formula & system & theory & remark & atoms-in-molecules (AIM) charge on Cu in the ground state [e] & Bader charge on Cu in the core-hole state, including the charge of the hole [e] \\
\hline
bare Cu(111) & surface Cu atom (bonded to H and 9 Cu, and to Al of the adsorbate; 0.1 Å above the adsorbate-free surface's top heavy atom; one of 2 alike) beside intact adsorbed AlH3(NMe3), coverage 1.14 per nm² & r2SCAN on r2SCAN+rVV10 geometries & at best metastable, as a reacted form is lower & -0.09 & 0.45 \\